Al2PtFe [P4/mmm, no. 123] / r²SCAN / density of states within about 0.2 eV of the Fermi level 0.205 states/eV per atom / mean Fermi velocity 6.153 10⁵ m/s
SnSTe [P63mc], +2% uniaxial strain along [1-100], other dimensions held / PBEsol+D3(BJ) / density of states within about 0.2 eV of the Fermi level 0.278 states/eV per atom